First-principles data

With DFT (r2SCAN), we obtain for SnZr₃O₈ [P2] a sphericity of the Wulff shape of 0.931.